## interface between Nb4N5 and AlN(10-10)
r2SCAN with HSE06 band edges results
remark: this method failed its lab check
electron barrier: 2.62 eV
hole barrier: 2.99 eV